First-principles data

| formula | symmetry | system | functional | remark | result |
|---|---|---|---|---|---|
| CuAuTe$_{4}$ | P2/c | 197Au Mössbauer spectroscopy | r2SCAN+rVV10 | - | quadrupole splitting ΔE$_{Q}$ of Au 2.27 mm/s; zz component of the Au electric-field-gradient tensor in its principal axis system 21.1 ×10²¹ V/m²; η$_{Q}$(Au) 0.28 |
| La$_{3}$AgAu$_{2}$ | P4/mmm | - | DFT-r2SCAN | - | zz component of the Au electric-field-gradient tensor in its principal axis system -1.40 ×10²¹ V/m²; η$_{Q}$(Au) 0.00; absolute value of the nuclear quadrupole coupling constant of gold 18.6 MHz; highest Au NQR frequency 9.28 MHz |
| Ti4CrAl3 | P4/mmm | - | DFT-r2SCAN | - | mean spins by Hirshfeld partitioning (Cr) 0.83 μB |
| Bi$_{2}$MgSe$_{4}$ | R$\bar{3}$m | hole transport | HSE06+SOC | - | S (600 K, doping 1e+21 cm⁻³) 74 uV/K |
| VNi4Ge | C2/m | - | r2SCAN+SOC | - | V orbital magnetic moment (spin quantization axis along [3 0 $\bar{2}$]) 0.007 μ_B; μ$_{orb}$ of V (spins ∥ [0.77 0 1]) 0.000 μ_B |
| Ti$_{2}$Rh$_{5}$Au | Pbam | - | DFT-r2SCAN | - | absolute value of the nuclear quadrupole coupling constant of gold 87.7 MHz; highest Au NQR frequency 44.4 MHz |
| CaAu$_{3}$In$_{2}$ | P6/mmm | 197Au Mössbauer spectroscopy | DFT-r2SCAN | - | quadrupole splitting ΔE$_{Q}$ of Au 0.67 mm/s; zz component of the Au electric-field-gradient tensor in its principal axis system 5.95 ×10²¹ V/m²; η$_{Q}$(Au) 0.64 |
| Ba$_{2}$Cu$_{2}$Si | R$\bar{3}$m | - | r2SCAN+rVV10 | - | partial DOS of Ba 5d states at E$_{F}$ per eV and Ba atom 0.41; partial DOS of Cu 3d states at E$_{F}$ per eV and Cu atom 0.060; partial DOS of Si 3p states at E$_{F}$ per eV and Si atom 0.23 |
| monoclinic XeF$_{3}$(10$\bar{1}$)/rhombohedral Sb$_{2}$TeSe$_{2}$(0001) heterojunction | - | - | r2SCAN+rVV10 with HSE06 band edges | this method missed its lab check | conduction band offset ΔE$_{c}$ (positive if lower in Sb$_{2}$TeSe$_{2}$) 0.37 eV |
| K$_{2}$LaNb$_{6}$Cl$_{18}$ | R$\bar{3}$ | - | r2SCAN shifted to the HSE06 gap | - | direct absorption coefficient at 589 nm 5.9 per μm |
| CaFeSi | Cmme | - | r2SCAN+rVV10 | - | ω$_{p}$ 1.32 eV; rms Fermi velocity ⟨v_F²⟩^(1/2) 3.65 ×10⁵ m/s; ρ$_{0}$ × λ 106 ×10⁻¹⁶ Ω m²; plasma frequency along the direction where it is lowest 0.38 eV; largest principal plasma frequency 2.07 eV; ρλ along the most favorable axis 44.5 ×10⁻¹⁶ Ω m² |
| LiNO3 (lithium nitrate) | R-3c | at 300 K | DFT-r2SCAN | - | lattice thermal conductivity along the a axis within a single 100 nm grain 2.7 W m⁻¹ K⁻¹; lattice thermal conductivity along the b axis within a single 100 nm grain 2.7 W m⁻¹ K⁻¹; grain-interior phonon thermal conductivity parallel to c at 100 nm grain size 3.0 W m⁻¹ K⁻¹ |